Simulation summary

Ru2CoAl3 [Cmmm], neutral Ru vacancy, 24-atom cell, from the pure elements
functional: MACE-MPA-0 (machine-learned potential)
E_form: 1.59 eV

TiMo₂PtS₈ [P3m1, trigonal], S_Mo× (site 1 of 2), 36 atoms per supercell, pure elements as reference
functional: DFT (PBE)
remark: doubtful: it includes the strain energy of another functional's geometry
E_form: 6.27 eV

Ga₃P₂As [P3m1, trigonal], As_P× (site 1 of 2), 24 atoms per supercell, pure elements as reference
functional: DFT (r2SCAN)
E_form: 0.15 eV

RhCuAl4 [I422], neutral Cu vacancy, 24-atom cell, from the pure elements
functional: SevenNet-0 (machine-learned potential)
E_form: 0.43 eV

ordered GaSe₀.₅S₀.₅ [P3m1, trigonal], Se_S× (site 2 of 4), 48 atoms per supercell, pure elements as reference
functional: SevenNet-0+D3(BJ) (machine-learned potential)
E_form: 0.25 eV

SnO₂ [Cmmm, orthorhombic], V_Sn× (site 2 of 2), 24-atom supercell at -2.4% equibiaxial strain parallel to (110), O-rich growth conditions
functional: DFT (LDA)
remark: doubtful: it includes the strain energy of another functional's geometry
E_form: 7.21 eV

NbSi₂ [P3₂12, trigonal], V_Nb×, supercell of 27 atoms, under niobium-rich conditions
functional: DFT (r2SCAN)
E_form: 4.23 eV

LaYO₃ [P2/m, monoclinic], V_La×, 30 atoms per supercell, pure elements as reference
functional: DFT (PBE)
remark: doubtful: it includes the strain energy of another functional's geometry
E_form: 11.09 eV